Calculated properties

crystal & space group & case & theory & near-Fermi-level density of states (DOS, window half-width ≈ 0.4 eV) [states/eV per atom] \\
\hline
tetragonal intermetallic NiAu$_{4}$Ag & No. 123 & neutral interstitial He atom, supercell of 24 atoms & DFT (r2SCAN) & 0.568 \\